Crystal  System  Functional  Remark  Isotropic ¹⁷O hyperfine coupling [MHz]  Principal ¹⁷O hyperfine value (smallest in size) [MHz]  Principal ¹⁷O hyperfine value (middle in size) [MHz]  Principal ¹⁷O hyperfine value (largest in size) [MHz]
amorphous InGaZnO4 of low density (5.53 g/cm³)  O atom (neighbours Zn at 1.88 Å (which has 2 O), Zn at 1.90 Å (4 O), In at 2.14 Å (5 O); 3.37 Å from the defect) at an O vacancy holding one H (charge 0; as H on metal; the missing O was bonded to 2 In, 1 Ga and 1 Zn; nearest metals Zn at 1.6 Å, In at 2.1 Å, In at 2.7 Å, Ga at 3.2 Å and Zn at 3.5 Å)  LAK on r²SCAN geometries  not checked against measurements; a learned potential made the glass; this form is never the stable one in HSE06  -39.1  -29.3  -29.7  -58.3